* O5 Si1 Y2 (100) in C2/c: band alignment (HSE06, as a correction to r2SCAN) barrier for electrons from InP by HSE06 3.38 eV, barrier for holes from InP by HSE06 1.47 eV, limiting barrier from InP by HSE06 at the most stable face 1.47 eV
* Bi2 O5 Si1 (310) in Cmc2_1: band alignment (HSE06, as a correction to r2SCAN) (remark: about 1.4 eV more on a face of like energy) barrier for electrons from InP by HSE06 0.95 eV
* thenardite-type Cd2SiO4 (111): band alignment (HSE06, as a correction to r2SCAN) barrier for electrons from InP by HSE06 1.16 eV, barrier for holes from InP by HSE06 0.70 eV, limiting barrier from InP by HSE06 at the most stable face 0.70 eV
* La8GaAl7O24 (lanthanum gallium aluminum oxide) in Pm-3m, (110) face: band alignment (HSE06, as a correction to r2SCAN) barrier for electrons from InP by HSE06 2.09 eV, barrier for holes from InP by HSE06 1.41 eV, limiting barrier from InP by HSE06 at the most stable face 1.41 eV